Computed values

tetragonal TiWCoAl₅ intermetallic (P4/mmm, No. 123) / EAM (force field) / C44 46.74 GPa / Voigt-Reuss-Hill Poisson ratio ν_VRH 0.366
cubic MoTi intermetallic (Pm-3m, No. 221) / GGA-PBEsol / bulk modulus B 186 GPa
Au (Fm-3m) / GGA-PBE / density of states N(E) averaged over approximately E_F ± 0.2 eV 0.292 states/eV per atom / mean magnitude of the group velocity on the Fermi surface 13.25 10⁵ m/s / shear modulus (VRH average) 18.43 GPa / Hill Young's modulus E_H 52.97 GPa / C11 155.1 GPa / C12 133.5 GPa [experimental value: shear modulus 27 GPa (fcc), Young's modulus 79 GPa (fcc, 293 K, annealed), C11 192.44 GPa (single crystal, 296.5 K), C12 157 GPa (fcc)]
monoclinic gallium aluminum phosphide GaAl₆P₇ (Cm, No. 8), (010) biaxial strain, ε_∥ = -3%, ε_⊥ = 0 / GGA-PBEsol / hole conductivity effective mass (directional harmonic mean) 0.356 m₀ / total energy per atom referenced to zero strain 25.31 meV/atom / direction-averaged in-plane stress σ_ip (positive for tension) -6.966 GPa
trigonal ordered In₀.₅Al₀.₅P (P3m1, No. 156), +1% (11-20) biaxial strain / GFN1-xTB (tight binding) / total energy per atom referenced to zero strain 1.854 meV/atom / direction-averaged in-plane stress σ_ip (positive for tension) 1.250 GPa
monoclinic ordered Zr₀.₅Ti₀.₅SnSe₄ (P2/m, No. 10) / r2SCAN+rVV10 (remark: doubtful: it includes the strain energy of another functional's geometry) / formation energy -0.87 eV/atom
trigonal CuSbCl₂I₂ (P3m1, No. 156), 1 GPa / LDA / volume per atom 25.6 Å3/atom
orthorhombic tantalum nitride Ta₃N₅ (Imm2, No. 44), -3% (001) biaxial strain / PET-OMAD-S+D3(BJ) (machine-learned potential) / total energy per atom referenced to zero strain 34.90 meV/atom / direction-averaged in-plane stress σ_ip (positive for tension) -17.62 GPa
hexagonal NbMoS₂Se₂ (P-6m2, No. 187), -3% (0001) biaxial strain / rev-vdW-DF2 / volume per atom 18.9 Å3/atom
rhombohedral strontium nitride Sr₂N (R-3m, No. 166) / revPBE / calculated bandgap energy 0.00 eV
monoclinic Ru₃Ga₄ intermetallic (C2/m, No. 12), -0.5% (100) biaxial strain / GGA-PBEsol / distance from Ga to its farthest first-shell neighbor 2.915 Å / (100) out-of-plane strain 0.729 %
monoclinic ordered Si₀.₅Sn₀.₅ (Cm, No. 8) / PET-OMat-S (machine-learned potential) / formation energy 0.18 eV/atom
orthorhombic silver copper vanadium oxide AgCuVO₃ (Pnna, No. 52) / r²SCAN / maximum atom-resolved spin moment 1.290 μ_B
trigonal PtSiCSn (P3m1, No. 156), +0.75% (0001) biaxial strain / rev-vdW-DF2 / cell length a 3.289 Å / cell length c 14.03 Å / calculated density 8.940 g/cm³ / mean nearest-neighbour (NN) spacing 2.142 Å / smallest first-neighbour distance of tin 2.156 Å / distance from Sn to its farthest first-shell neighbor 2.220 Å
ZrHf2N4 (R3m) / HSE06@PBE / calculated lowest direct band-gap energy E_dir 2.091 eV
monoclinic ordered MoS₁.₇₅Se₀.₂₅ (Cm, No. 8), -0.8% (100) biaxial strain / PBE+D3(BJ) / volume per atom 17.3 Å3/atom